| Compound | Case | Functional | Result |
|---|---|---|---|
| otherwise adsorbate-free GaN(112̄0) | reaction N2H4(g) + H* → N2H3* + H2(g) (exchange with a surface group; the molecule's H atom bonds to the surface group's H atom, and the rest of the molecule stays on the surface) at a surface Ga atom, calculated in a cell of 1.14 square nanometers | r²SCAN+rVV10 | H···H distance at the TS (bond formation) 0.90 angstrom; saddle-point distance R(N···H) of the bond broken in the reaction 1.63 angstrom; saddle-point distance R(Ga···H) of the bond broken in the reaction 1.95 angstrom; lower limit for the imaginary reaction-coordinate frequency of the activated complex 418 cm⁻¹ |
| 4H-SiC (0001) surface with the remaining sites H-covered | reaction H(g) + CH3* → CH2* + H2(g) (abstraction by a radical) at a surface Si atom, neighbouring Si capped by H, 0.98 nm² simulation cell | r²SCAN+rVV10 | transition-state interatomic distance of the H–H bond made in the reaction 0.90 angstrom; transition-state interatomic distance of the C–H bond broken in the reaction 1.39 angstrom; lower bound on the size of the imaginary frequency along the reaction coordinate at the TS 1099 cm⁻¹ |